DFT results

Q: What does GGA-PBEsol give for orthorhombic RuMn3Y2Si4 (No. 21) (remark: doubtful: it relaxed to a cell whose proportions differ from the given one's by over 8%)?
A: The energy of mixing from YMn2Si2 and YRu2Si2 in the I4/mmm structure is 18.15 meV/atom, the Poisson's ratio (Hill average) is 0.284, the longitudinal speed of sound in a polycrystal is 6.465 km/s, the transverse speed of sound in a polycrystal is 3.553 km/s and the elastic Debye temperature is 473.4 K.